First-principles data

The carbon-scandium pair (C(i)–Sc(Si)) in 4H-silicon carbide (ground-state configuration in each charge state) was studied in HSE06 hybrid DFT (remark: not checked against measurements), where its trace of the relaxation volume tensor for q = +1, EF at the VBM equals 19.2 Å³, its ΔV_rel (q = +1, EF = EC) equals 19.6 Å³, its sensitivity of the defect formation energy to biaxial tensile strain in the (001) plane, charge state +1, electron chemical potential at the VBM equals -774 meV/%, its strain sensitivity of the defect formation energy under [100] uniaxial tensile stress, signed minimum over orientations (q = +1, Fermi level at VBM) equals -344 meV/% and its formation energy change per unit tensile strain under [100] uniaxial stress, highest value over orientations, q = +1, EF at the valence band maximum equals -231 meV/%. The vacancy-scandium pair (v(O)–Sc(Hf)) in monoclinic hafnia (ground-state configuration in each charge state) was studied in HSE06 hybrid DFT (remark: not checked against measurements), where its relaxation volume of the defect with charge 0 equals -1.6 Å³. Within DD-r²SCAN, the zirconium-yttrium pair (Zr(Al)–Y(Al)) in wurtzite aluminum nitride (ground-state configuration in each charge state) (remark: not checked against measurements) is found to have a relaxation volume of the defect with charge 0 of 21.9 Å³, a strain derivative of the formation energy in charge state 0 under tensile biaxial strain in the (001) plane of -622 meV/%, a lowest slope of formation energy vs. tensile strain among defect orientations, uniaxial stress along [100], charge 0 of -242 meV/% and a strain sensitivity of the defect formation energy under [100] uniaxial tensile stress, signed maximum over orientations (q = 0) of -211 meV/%. The carbon-carbon pair (C(Si)–C(Si)) in low quartz (silica) (ground-state configuration in each charge state) was studied in r2SCAN meta-GGA (remark: not checked against measurements), where its trace of the relaxation volume tensor for q = +1, EF at the VBM equals -20.6 Å³ and its ΔV_rel (q = +1, EF = EC) equals -5.6 Å³. Within r2SCAN meta-GGA, the hydrogen-niobium pair (H(i)–Nb(Zr)) in monoclinic zirconium dioxide (ground-state configuration in each charge state) (remark: not checked against measurements) is found to have a trace of the relaxation volume tensor for q = -1, EF at the VBM of 1.2 Å³ and a ΔV_rel (q = -1, EF = EC) of 1.1 Å³. Fe on Y's site in cubic Y2O3 (Ia-3) (in its lowest form at each charge) was studied in HSE06 hybrid DFT (remark: not checked against measurements), where its relaxation volume of the defect with charge 0 equals -11.8 Å³. Within HSE06 hybrid DFT, molybdenum at an interstitial site in wurtzite gallium nitride (most stable configuration on the diffusion path) (remark: not checked against measurements) is found to have a trace of the relaxation volume tensor for q = +3, EF at the VBM of 18.9 Å³ and a ΔV_rel (q = +3, EF = EC) of 37.2 Å³. The nitrogen-gallium pair (N(O)–Ga(Al)) in theta-aluminum oxide (ground-state configuration in each charge state) was studied in r2SCAN meta-GGA (remark: not checked against measurements), where its trace of the relaxation volume tensor for q = +1, EF at the VBM equals 6.0 Å³, its ΔV_rel (q = +1, EF = EC) equals 13.2 Å³, its sensitivity of the defect formation energy to biaxial tensile strain in the (001) plane, charge state +1, electron chemical potential at the VBM equals -258 meV/% and its dE_f/dε (uniaxial stress ∥ [100], tensile ε > 0, q = +1, EF = E_VBM) equals -140 meV/%. Molybdenum at an interstitial site in zinc blende gallium arsenide (ground-state configuration in each charge state) was studied in r2SCAN meta-GGA, where its relaxation volume of the defect with charge 0 equals 7.9 Å³, its strain derivative of the formation energy in charge state 0 under tensile biaxial strain in the (001) plane equals -41 meV/% and its strain derivative of the defect formation energy under uniaxial tension along [110], charge state 0 equals -20 meV/%. The gallium-copper pair (Ga(Zn)–Cu(Zn)) in wurtzite zinc oxide (P6_3mc, no. 186) (ground-state configuration in each charge state) was studied in HSE06 hybrid DFT (remark: not checked against measurements), where its trace of the relaxation volume tensor for q = +1, EF at the VBM equals 0.7 Å³, its ΔV_rel (q = +1, EF = EC) equals 3.3 Å³, its sensitivity of the defect formation energy to biaxial tensile strain in the (001) plane, charge state +1, electron chemical potential at the VBM equals -48 meV/%, its strain sensitivity of the defect formation energy under [100] uniaxial tensile stress, signed minimum over orientations (q = +1, Fermi level at VBM) equals -25 meV/% and its formation energy change per unit tensile strain under [100] uniaxial stress, highest value over orientations, q = +1, EF at the valence band maximum equals -6 meV/%. The carbon-platinum pair (C(i)–Pt(Si)) in diamond cubic silicon (Fd-3m, no. 227) (ground-state configuration in each charge state) was studied in HSE06 hybrid DFT, where its trace of the relaxation volume tensor for q = -1, EF at the VBM equals 0.4 Å³, its ΔV_rel (q = -1, EF = EC) equals 3.2 Å³, its biaxial strain coefficient of the defect formation energy ((001) plane, tensile positive), lowest value over all orientations, charge state -1, Fermi energy at the valence-band edge equals -141 meV/%, its upper bound over defect orientations of the formation energy change per unit tensile biaxial strain in the (001) plane, charge -1, Fermi level at VBM equals 272 meV/%, its strain sensitivity of the defect formation energy under [110] uniaxial tensile stress, signed minimum over orientations (q = -1, Fermi level at VBM) equals -108 meV/% and its formation energy change per unit tensile strain under [110] uniaxial stress, highest value over orientations, q = -1, EF at the valence band maximum equals 139 meV/%. Within HSE06 hybrid DFT, a bismuth atom occupying a silicon lattice site in disilicon dinitride oxide (Cmc2_1, no. 36) (ground-state configuration in each charge state) (remark: not checked against measurements) is found to have a trace of the relaxation volume tensor for q = +1, EF at the VBM of 9.5 Å³, a ΔV_rel (q = +1, EF = EC) of 18.7 Å³, a sensitivity of the defect formation energy to biaxial tensile strain in the (001) plane, charge state +1, electron chemical potential at the VBM of -145 meV/% and a dE_f/dε (uniaxial stress ∥ [100], tensile ε > 0, q = +1, EF = E_VBM) of -60 meV/%. Within DFT (PBEsol), molybdenum at an interstitial site in tetragonal germania (most stable configuration on the diffusion path) (remark: a rival form or path lies close; not checked against measurements) is found to have a trace of the relaxation volume tensor for q = +2, EF at the VBM of 31.0 Å³ and a ΔV_rel (q = +2, EF = EC) of 47.4 Å³.